compound & symmetry & case & theory & remark & result \\
\hline
ZnGeO3 & C2/c & - & DFT (r2SCAN) & - & volume 10.4 Å³ per atom \\
Zn$_3$BeSe$_4$ & P$\bar{4}$m2, No. 115 & - & r2SCAN+rVV10 & - & magnetic moment 0.00 μB per atom \\
Ca$_3$La$_2$Ni$_7$ & R3m, No. 160 & - & r2SCAN+rVV10 & - & elongation of the equilibrium shape 1; flatness of the equilibrium shape 2.48; share of the equilibrium shape on its main form of face 51 %; mean surface energy of the equilibrium shape 0.85 J/m²; formation energy of a 5 nm particle 0.020 eV per atom; sphericity of the equilibrium shape 0.81 \\
NaZr$_3$O$_2$N$_2$ & P6$_3$/mmc, No. 194 & - & DFT (r2SCAN) & - & density 6.09 g/cm³; energy above competing phases 49 meV/atom; cohesive energy 6.52 eV/atom; states at Fermi level 0.39 per eV per atom \\
MgNiN & P4$_2$/mmc, No. 131 & (101)-oriented surface & DFT (r2SCAN) & - & surface energy 1.28 J/m² \\
Na5WSbSe8 & Fdd2 & - & r2SCAN+rVV10 & - & magnetic moment 0.00 μB per atom \\
LiNiSn & P63/mmc & (11-20) surface & DFT (r2SCAN) & - & adsorption energy of whole H2 in r2SCAN -0.10 eV \\
Ni2V2O7 & P21/c & - & r2SCAN+U & - & energy of the cheapest swap of two unlike atoms 2.78 eV \\
Cs$_2$Zn$_5$Te$_6$ & P$\bar{4}$m2, No. 115 & - & r2SCAN+rVV10 & - & density 5.53 g/cm³; energy above competing phases 109 meV/atom; cohesive energy 2.57 eV/atom \\
RbGa$_3$O$_5$ & P2$_1$2$_1$2$_1$, No. 19 & hydrogen at an interstitial site & derived from HSE06, and from the study of a defect (r2SCAN, against HSE06's band edges) & - & formation energy of H⁺ at hydrogen's donor level 1.52 eV \\
CsPdSe & C2/m, No. 12 & neutral selenium-site vacancy & DFT (r2SCAN) & - & change of the net moment by a vacancy 0.00 μB \\
CaTmAu$_2$ & Fm$\bar{3}$m, No. 225 & - & DFT (r2SCAN) & - & density 11.24 g/cm³; energy above competing phases 57 meV/atom; states at Fermi level 0.63 per eV per atom \\
AgSbO3 & F-43m & (111) surface & DFT (r2SCAN) & may be polar & surface energy 1.20 J/m² \\
Mg20Ti7O26 & R3m & - & DFT (r2SCAN) & the magnetic order is undecided & magnetic moment 0.00 μB per atom \\
ZrGeSi & I4$_1$/amd, No. 141 & (105)-oriented surface & DFT (r2SCAN) & - & surface energy 1.34 J/m² \\
LiRuAl$_2$ & Fm$\bar{3}$m, No. 225 & - & DFT (PBEsol) & - & volume 13.3 Å³ per atom \\